DFT results

Compound	Space group	Method	Calculated least direct gap [eV]	Calculated band gap with spin-orbit coupling [eV]	lab value
zinc-blende CdTe	F$\bar{4}$3m	HSE06 hybrid DFT	1.56	1.26	band gap = 1.5 eV (sphalerite, at Γ), band gap = 1.44 eV (β, 300 K)